Calculated properties

molybdenum interstitial in amorphous ZrO₂, ensemble mean over amorphous models, lowest-energy site in each
functional: DD-PBE0 on r2SCAN geometries
remark: not checked against measurements; a learned potential made the glass
(+5/+6) transition level above the valence band: 1.94 eV
(+4/+5) transition level above the valence band: 2.66 eV
(+3/+4) transition level above the valence band: 3.08 eV

a vacancy of Ga in free-standing monolayer GaTe
functional: HSE06
remark: a charge is only barely stable; such values missed their lab check
(0/+1) donor level above the valence band: 0.12 eV
(0/+1) donor level below the conduction band: 2.05 eV
Fermi-level position of the +1/0 charge-state transition, with the vacuum level as zero: -5.61 eV

gallium nitride (GaN), indium–vacancy complex (In_Ga–V_Ga), net magnetization 1 μB (q = -2), 0 μB (q = -3)
functional: DD-r2SCAN
(-3/-2) triple acceptor level above the valence band: 2.55 eV
(-3/-2) triple acceptor level below the conduction band: 1.14 eV

4H-silicon carbide, arsenic substitutional on silicon next to a vanadium substitutional on silicon, most favourable atomic arrangement for each defect charge
functional: DD-r2SCAN
remark: not checked against measurements
(0/+1) donor level above the valence band: 1.64 eV
pressure coefficient of ε(+1/0) − EV: 14 meV/GPa
pressure coefficient of EC − ε(+1/0): -11 meV/GPa

Ga3AlP4 [P-43m], Rh on Ga's site, an ordered alloy
functional: r2SCAN with HSE06 band edges
remark: less sure for a partly filled d or f shell; a charge may not be stable; a lower state may be missing
(+1/+2) double donor level above the valence band: 0.16 eV
(+1/+2) double donor level below the conduction band: 2.13 eV

α-aluminum oxide, gallium–oxygen complex (Ga_Al–Oᵢ), most favourable atomic arrangement for each defect charge
functional: HSE06
remark: not checked against measurements
(-2/0) transition level above the valence band: 4.18 eV
pressure coefficient of ε(0/-2) − EV: 10 meV/GPa
pressure coefficient of EC − ε(0/-2): 41 meV/GPa

Hf on W's site beside O on Se's site in free-standing monolayer 2H-WSe2
functional: dielectric-dependent range-separated hybrid r2SCAN
remark: depends on the cell's size; a charge is only barely stable; such values missed their lab check
(0/+1) donor level above the valence band: 0.14 eV
(0/+1) donor level below the conduction band: 2.44 eV
Fermi-level position of the +1/0 charge-state transition, with the vacuum level as zero: -5.63 eV

hafnium silicate (HfSiO₄) [I4₁/amd], manganese interstitial
functional: HSE06
remark: a lower state may be missing; less sure for a partly filled d or f shell; a charge may not be stable; the host's gap may be too narrow; this method missed its lab check
(-1/0) acceptor level above the valence band: 6.15 eV
(-1/0) acceptor level below the conduction band: 1.10 eV
(-2/-1) double acceptor level above the valence band: 6.25 eV
(-2/-1) double acceptor level below the conduction band: 0.99 eV
(-3/-2) triple acceptor level above the valence band: 6.40 eV
(-3/-2) triple acceptor level below the conduction band: 0.85 eV

YAl3N4 [Cm], Pt on Y's site, an ordered alloy
functional: G₀W₀@r2SCAN + r2SCAN relaxation energies
remark: spin-orbit coupling matters here, and is left out; less sure for a partly filled d or f shell; a charge may not be stable; an unsure finite-size correction; the carriers may be the host's own; the host's gap may be too narrow; not converged with the cell's size; not checked against measurements
(+2/+3) triple donor level above the valence band: -0.12 eV

rutile germania [P4₂/mnm], cadmium substitutional on germanium
functional: DD-RSH-CAM
remark: the host's gap may be too wide
(-1/0) acceptor level above the valence band: 1.45 eV
(-1/0) acceptor level below the conduction band: 3.74 eV
(-2/-1) double acceptor level above the valence band: 2.06 eV
(-2/-1) double acceptor level below the conduction band: 3.14 eV

rhodium interstitial in amorphous GeSe, ensemble mean over amorphous models, lowest-energy site in each
functional: r2SCAN+rVV10 on r2SCAN geometries
remark: not checked against measurements; a learned potential made the glass
(+1/+3) transition level above the valence band: 0.10 eV
(0/+1) donor level above the valence band: 0.48 eV

Zn4SeS3 [P-43m], Ge on S's site, an ordered alloy
functional: HSE06
remark: the host's gap may be too narrow
(-2/-1) double acceptor level above the valence band: 2.57 eV
(-2/-1) double acceptor level below the conduction band: 0.46 eV

rutile tin dioxide [P4₂/mnm], carbon substitutional on oxygen, M_tot = 0 μ_B at q = +4, M_tot = 1 μ_B at q = +3, metastable state at q = +3
functional: DD-r2SCAN
remark: it has rearranged away from the named sites; one charge is never the lowest (negative U); the same atoms are lower as another defect; an unsure charge correction
(+3/+4) transition level above the valence band: 2.97 eV
(+3/+4) transition level below the conduction band: 1.02 eV

ordered In₀.₂₅Al₀.₇₅P [P-43m], cadmium substitutional on indium, ordered alloy
functional: HSE06
remark: may be too deep; the host's gap may be too narrow; not checked against measurements
(-1/0) acceptor level above the valence band: 0.36 eV
(-1/0) acceptor level below the conduction band: 2.04 eV

t-hafnia, iridium substitutional on hafnium
functional: r2SCAN with HSE06 band edges
remark: spin-orbit coupling matters here, and is left out; less sure for a partly filled d or f shell; the host's gap may be too narrow
(-3/-1) transition level above the valence band: 3.56 eV
(-3/-1) transition level below the conduction band: 2.81 eV

rhombohedral BaTiO3 [R3m], Gd on Ti's site
functional: r2SCAN with HSE06 band edges
remark: the host's gap is unsure; the carriers probably lie mostly on the host's atoms; this method missed its lab check; 4f levels left out
(-1/+1) transition level above the valence band: 0.54 eV
(-1/+1) transition level below the conduction band: 3.42 eV

B1 lead(II) sulfide, sodium interstitial
functional: HSE06 + a hydrogenic model with r2SCAN's band mass
remark: a lower state may be missing; spin-orbit coupling matters here, and is left out; this method missed its lab check
(0/+1) donor level above the valence band: 0.80 eV
(0/+1) donor level below the conduction band: 0.00 eV

Si2CN4 [Aea2], Re on Si's site
functional: G₀W₀@r2SCAN + r2SCAN relaxation energies
remark: spin-orbit coupling matters here, and is left out; less sure for a partly filled d or f shell; an unsure finite-size correction; the carriers may be the host's own; a charge may not be stable; the host's gap may be too narrow; not converged with the cell's size; not checked against measurements
(-3/-2) triple acceptor level above the valence band: 5.11 eV

ordered Hf₀.₅Zr₀.₅O₂ [Pc], lanthanum substitutional on hafnium, net magnetization 1 μB (q = 0), 0 μB (q = -1)
functional: HSE06
remark: the same atoms are lower as another defect
(-1/0) acceptor level above the valence band: 0.75 eV
(-1/0) acceptor level below the conduction band: 4.87 eV

isolated K adatom on an unsupported GaSe monolayer
functional: rev-vdW-DF2
remark: such values missed their lab check
(-1/+1) transition level above the valence band: 1.96 eV
(-1/+1) transition level below the conduction band: -0.09 eV
Fermi-level position of the +1/-1 charge-state transition, with the vacuum level as zero: -4.06 eV

zinc-blende cadmium sulphide, bismuth substitutional on sulfur
functional: r2SCAN with HSE06 band edges
remark: spin-orbit coupling matters here, and is left out; a charge may not be stable; this method missed its lab check
(+1/+2) double donor level above the valence band: 0.47 eV
(+1/+2) double donor level below the conduction band: 1.64 eV

ordered AlSb₀.₅As₀.₅ [P-4m2], molybdenum substitutional on aluminum, ordered alloy
functional: DD-RSH-CAM
remark: spin-orbit coupling matters here, and is left out; less sure for a partly filled d or f shell; a charge may not be stable
(-1/0) acceptor level above the valence band: 1.37 eV
(-1/0) acceptor level below the conduction band: 0.05 eV

Al7BN8 [Cm], Bi on Al's site, an ordered alloy, on the 4b site with 4 N neighbours at a mean 1.88 Å
functional: DD-RSH-CAM
remark: spin-orbit coupling matters here, and is left out
(+1/+2) double donor level above the valence band: 2.21 eV
(+1/+2) double donor level below the conduction band: 3.68 eV
(0/+1) donor level above the valence band: 2.62 eV
(0/+1) donor level below the conduction band: 3.28 eV

α-TeO2 [P41212], vanadium (V, which isn't a vacancy) on Te's site
functional: DD-RSH-CAM
remark: less sure for a partly filled d or f shell; the host's gap may be too wide; this method missed its lab check
(0/+1) donor level above the valence band: 1.63 eV
(0/+1) donor level below the conduction band: 3.34 eV
(-1/0) acceptor level above the valence band: 2.09 eV
(-1/0) acceptor level below the conduction band: 2.88 eV
(-3/-1) transition level above the valence band: 3.53 eV
(-3/-1) transition level below the conduction band: 1.44 eV

diamond-cubic Ge [Fd-3m], As on Ge's site next to Bi on Ge's site, net spin 0 μB at charge +2 and 1 μB at charge +1
functional: HISS
remark: one charge is never the lowest (negative U); the pair isn't bound at some charges; this method missed its lab check
(+1/+2) double donor level above the valence band: 0.61 eV
(+1/+2) double donor level below the conduction band: 0.46 eV

In_Si in free-standing monolayer WSi₂N₄
functional: r2SCAN+rVV10 with spin–orbit coupling
remark: a shallow level, mostly set by the cell's size; depends on the cell's size; such values missed their lab check
(-1/0) acceptor level above the valence band: 0.41 eV
(-1/0) acceptor level below the conduction band: 1.82 eV
Fermi-level position of the 0/-1 charge-state transition, with the vacuum level as zero: -4.80 eV

rhombohedral LAO [R-3c], cobalt substitutional on aluminum, net magnetization 3 μB (q = -1), 2 μB (q = -2)
functional: DD-r2SCAN
(-2/-1) double acceptor level above the valence band: 5.83 eV
(-2/-1) double acceptor level below the conduction band: 0.41 eV

zinc-blende ZnSe [F-43m], interstitial O
functional: HSE06
remark: a lower state may be missing; the host's gap may be too narrow; this method missed its lab check
(0/+1) donor level above the valence band: 0.14 eV
(0/+1) donor level below the conduction band: 2.29 eV

alpha-quartz silica, arsenic–carbon complex (As_Si–C_O), most favourable atomic arrangement for each defect charge
functional: DD-r2SCAN
remark: not checked against measurements
(-1/0) acceptor level above the valence band: 7.13 eV
pressure coefficient of ε(0/-1) − EV: 45 meV/GPa
pressure coefficient of EC − ε(0/-1): 84 meV/GPa

bixbyite In2O3 [Ia-3], Tc on In's site, on the In site with 6 O neighbours at a mean 2.19 Å, net spin 2 μB at charge +2 and 3 μB at charge +1, in a metastable form at charge +1
functional: HISS
remark: this method missed its lab check
(+1/+2) double donor level above the valence band: 1.80 eV
(+1/+2) double donor level below the conduction band: 1.74 eV

cubic yttria [Ia-3], zinc substitutional on yttrium, on Y bonded to 6 O at 2.28 Å on average, magnetization 1 μB per cell at charge 0 and 0 μB per cell at charge -1
functional: HISS
remark: the same atoms are lower as another defect; this method missed its lab check
(-1/0) acceptor level above the valence band: 1.65 eV
(-1/0) acceptor level below the conduction band: 4.77 eV

ordered In₀.₇₅Al₀.₂₅As [P-43m], niobium substitutional on indium, ordered alloy
functional: HSE06
remark: spin-orbit coupling matters here, and is left out; less sure for a partly filled d or f shell; a charge may not be stable
(+1/+2) double donor level above the valence band: 0.03 eV
(+1/+2) double donor level below the conduction band: 1.01 eV